dissociation of adsorbed Si2Cl6 into 2 SiCl3* on Ni/Si-terminated NiSi(111) precovered with 6.9 CO nm⁻², cell cross-section 1.16 nm^2 by harmonic transition-state theory on optB88-vdW//rev-vdW-DF2 (remark: the same calculation in rev-vdW-DF2 missed its lab check on clean surfaces' barriers; the surface itself rearranges; only an estimate, as no saddle converged; may be too fast, as any rise to the separated fragments isn't counted) → log10 of the forward rate constant in s⁻¹ (200 °C) -14.6, log10 of the forward rate constant in s⁻¹ (300 °C) -9.9, log10 of the forward rate constant in s⁻¹ (400 °C) -6.6, log10 of the reaction probability per collision from the gas (300 °C, if the layer doesn't block it) -20.3
reaction Ti(N(CH3)2)3(Cp)* → Ti(CH3NCH2)(N(CH3)2)2(Cp)* + H* on Si-terminated C54-TiSi2(111) precovered with 13.2 H per nm², cell cross-section 1.82 nm^2 by harmonic transition-state theory on optB88-vdW//rev-vdW-DF2 (remark: the same calculation in rev-vdW-DF2 missed its lab check on clean surfaces' barriers; the surface itself rearranges; the layer rearranges into a lower form than its reference; the layer has a lower arrangement that the search missed; counts from the reactant's rearranged layer; the top may be too high, as its layer is in a higher form than the reactant's; the search may have missed a lower arrangement of the layer; may include a further rebuilding of the surface; no saddle, and the path may rise further; may be too fast, as any rise to the separated fragments isn't counted) → log10 of the forward rate constant in s⁻¹ (200 °C) 0.4, log10 of the forward rate constant in s⁻¹ (300 °C) 2.3, log10 of the forward rate constant in s⁻¹ (400 °C) 3.7
reaction AlH3(N(CH3)3)* → AlH3* + N(CH3)3* on Al-terminated Al3Ta(110) precovered with 7.2 Br per nm², cell cross-section 1.4 nm^2 by harmonic transition-state theory on RPBE//rev-vdW-DF2 (remark: the surface itself rearranges; the layer has a lower arrangement that the search missed; may include a further rebuilding of the surface; the saddle is mainly another motion than the bond's breaking; may be too fast, as any rise to the separated fragments isn't counted; the reactant is unbound in this method, so this means little) → log10 of the forward rate constant in s⁻¹ (200 °C) 7.0, log10 of the forward rate constant in s⁻¹ (300 °C) 8.1, log10 of the forward rate constant in s⁻¹ (400 °C) 8.8
reaction Ni(acac)2* → Ni(CH3C(O)CC(CH3)O)(acac)* + H* on Al/Ni-terminated NiAl(110) precovered with 3.0 C2H5 per nm², 1.64 nm² cell, acac: acetylacetonate by harmonic transition-state theory on optB88-vdW//rev-vdW-DF2 (remark: the same calculation in rev-vdW-DF2 missed its lab check on clean surfaces' barriers; may be too fast, as any rise to the separated fragments isn't counted) → log10 of the forward rate constant in s⁻¹ (200 °C) -9.6, log10 of the forward rate constant in s⁻¹ (300 °C) -6.0, log10 of the forward rate constant in s⁻¹ (400 °C) -3.4
reaction Pt(CH3)3(Cp)* → Pt(CH3)2(Cp)* + CH3* on Si-terminated PtSi(011) (axes b < a < c) precovered with 15.8 Si per nm², cell cross-section 1.58 nm^2 by harmonic transition-state theory on RPBE//rev-vdW-DF2 (remark: the surface itself rearranges; the search may have missed a lower arrangement of the layer; may be too fast, as any rise to the separated fragments isn't counted; the reactant is unbound in this method, so this means little) → log10 of the forward rate constant in s⁻¹ (200 °C) 7.0, log10 of the forward rate constant in s⁻¹ (300 °C) 8.0, log10 of the forward rate constant in s⁻¹ (400 °C) 8.8
reaction Rh(acac)(cod)* → Rh(cyclo[CCH2CH2CHCHCH2CH2CH])(acac)* + H* on Rh(100), acac: acetylacetonate, cod: 1,5-cyclooctadiene by harmonic transition-state theory on r2SCAN+rVV10//rev-vdW-DF2 (remark: the same calculation in rev-vdW-DF2 missed its lab check on barriers) → log10 of the forward rate constant in s⁻¹ (200 °C) 13.0, log10 of the forward rate constant in s⁻¹ (300 °C) 12.9, log10 of the forward rate constant in s⁻¹ (400 °C) 12.9, log10 of the backward rate constant in s⁻¹ (300 °C, per site at unit coverages) 4.9, log10 of the reaction probability per collision from the gas (300 °C) 0.0
the reaction Al(CH3CH(CH2)CH3)Cl* → Al(CH3CH(CH2)CH3)* + Cl* on Al/Ru-terminated RuAl(110) by harmonic transition-state theory on rev-vdW-DF2 (remark: this method missed its lab check on barriers) → log10 of the forward rate constant in s⁻¹ (200 °C) 10.0, log10 of the forward rate constant in s⁻¹ (300 °C) 10.5, log10 of the forward rate constant in s⁻¹ (400 °C) 10.8, log10 of the backward rate constant in s⁻¹ (300 °C, per site at unit coverages) 11.2
HCOOH* → HCOO* + H* on Ru(0001) precovered with 5.9 CH3/nm², cell cross-section 1.02 nm^2 by harmonic transition-state theory on RPBE//rev-vdW-DF2 → log10 of the forward rate constant in s⁻¹ (200 °C) 12.1, log10 of the forward rate constant in s⁻¹ (300 °C) 12.3, log10 of the forward rate constant in s⁻¹ (400 °C) 12.5, log10 of the backward rate constant in s⁻¹ (300 °C, per site at unit coverages) 2.5
reaction SiI* → I* + Si* on Si/Ti-terminated Ti5Si3(0001) by harmonic transition-state theory on optB88-vdW//rev-vdW-DF2 (remark: the same calculation in rev-vdW-DF2 missed its lab check on barriers; the program warned about an electronic state; the saddle is mainly another motion than the bond's breaking) → log10 of the forward rate constant in s⁻¹ (200 °C) 6.8, log10 of the forward rate constant in s⁻¹ (300 °C) 7.7, log10 of the forward rate constant in s⁻¹ (400 °C) 8.4, log10 of the backward rate constant in s⁻¹ (300 °C, per site at unit coverages) -3.7
reaction CH3OH* → CH3* + OH* on Ir(111) precovered with 1.9 (Cp) per nm², cell cross-section 1.61 nm^2 by harmonic transition-state theory on rev-vdW-DF2 (remark: this method missed its lab check on clean surfaces' barriers; the layer has a lower arrangement that the search missed) → log10 of the forward rate constant in s⁻¹ (200 °C) -7.0, log10 of the forward rate constant in s⁻¹ (300 °C) -3.7, log10 of the forward rate constant in s⁻¹ (400 °C) -1.4, log10 of the backward rate constant in s⁻¹ (300 °C, per site at unit coverages) -4.7, log10 of the reaction probability per collision from the gas (300 °C, if the layer doesn't block it) -14.5
the reaction Co(acac)3* → Co(CH3C(O)CHC(CH2)O)(acac)2* + H* on Co/Si-terminated CoSi(100) precovered with 2.6 CH3 per nm², 1.56 nm² cell, acac: acetylacetonate by harmonic transition-state theory on optB88-vdW//rev-vdW-DF2 (remark: the same calculation in rev-vdW-DF2 missed its lab check on clean surfaces' barriers; may be too fast, as any rise to the separated fragments isn't counted) → log10 of the forward rate constant in s⁻¹ (200 °C) 4.8, log10 of the forward rate constant in s⁻¹ (300 °C) 6.0, log10 of the forward rate constant in s⁻¹ (400 °C) 6.9
reaction Al(N(CH3)2)* → Al* + N(CH3)2* on Al/Rh-terminated RhAl(110) precovered with 4.0 Cl per nm², cell cross-section 1.01 nm^2 by harmonic transition-state theory on rev-vdW-DF2 (remark: this method missed its lab check on clean surfaces' barriers; the barrier may be too high, as the path starts above the reactants' lowest state; the layer rearranges into a higher form than its reference, and a lower one may exist) → log10 of the forward rate constant in s⁻¹ (200 °C) -5.2, log10 of the forward rate constant in s⁻¹ (300 °C) -2.2, log10 of the forward rate constant in s⁻¹ (400 °C) -0.1